Calculated properties

wurtzite magnesium monoxide (+1.6% [0001] uniaxial strain) was studied in GW (G0W0@PBE), where its calculated minimum vertical band gap equals 5.713 eV. When unstrained MgO (Fm-3m) is measured, the band gap is 7.7 eV (approximate). V2Se8I (I422) (+0.75% uniaxial strain along [110]) was studied in GGA-PBE (remark: doubtful: the gap is so narrow that the bands may be crossed or inverted), where its calculated minimum vertical band gap equals 0.129 eV.